PBEsol ΔSCF on HSE06 geometries run on model 2 of the SiO₂/Si(001) interface, O atom (bonded to 2 Si at 1.63 to 1.65 Å with an angle of 143°; 4.8 Å from the defect's centre; 0.6 Å into the amorphous SiO2 from the interface) at a regular Si-Si bond with added S (charge 0; 1.6 Å into the Si from the interface) in a stack (remark: atoms' shifts narrowly missed their lab check; one small model of the interface; the passivant doesn't stay bonded at the defect; the named bond stays whole, and another breaks) finished: O 1s binding energy shift with respect to the same atom without the defect = -0.09 eV, initial-state part of the defect-induced O 1s BE shift (same atom, with vs. without the defect) = -0.13 eV, ΔEB^final(O 1s), screening term only, vs. the same atom without the defect = 0.04 eV